DFT results

According to DFT-PBEsol, a (001) slab of orthorhombic Ga₃Ti₄Lu₂N₃ in Cmcm, no. 63 has a surface energy of 2.11 J/m2.
According to DFT-r2SCAN, a (112) slab of orthorhombic Hf₃P in Cmcm, no. 63 has a surface energy of 2.08 J/m2.
At the r2SCAN+rVV10 level, the (100) surface of rock-salt HfC in Fm-3m shows a surface energy of 2.15 J/m2. In the lab, HfC (phase not stated) shows a mean surface energy of 2.13 J/m² (1723 K, multiphase equilibrium).
According to DFT-PBEsol, a (110) slab of orthorhombic Ti₃P in Pnma, no. 62 has a surface energy of 2.25 J/m2.
At the DFT-r2SCAN level, a (201) slab of cementite-type Pd₃P shows a surface energy of 1.26 J/m2.
At the DFT-r2SCAN level, a (211) slab of tetragonal Ta₄CuNa₃O₁₂ in P4̄m2, no. 115 (remark: perhaps lowered by a distortion) shows a surface energy of 1.40 J/m2.
At the DFT-r2SCAN level, a (111) slab of tetragonal ZrHf₆ThO₁₆ in P4̄2m, no. 111 shows a surface energy of 1.01 J/m2.
At the DFT-r2SCAN level, a (010) slab of orthorhombic ReErB₄ in Pbam, no. 55 shows a surface energy of 2.77 J/m2.
According to DFT-r2SCAN, a (331) slab of cubic In₂Sc₆N in Fm3̄m, no. 225 has a surface energy of 1.43 J/m2.
At the DFT-r2SCAN level, a (001) slab of tetragonal ordered Hf₁.₅Zr₁.₅Os in P4/mmm, no. 123 shows a surface energy of 1.54 J/m2.
According to DFT-r2SCAN, a (100) slab of monoclinic Tc₄N in C2/m, no. 12 has a surface energy of 2.22 J/m2.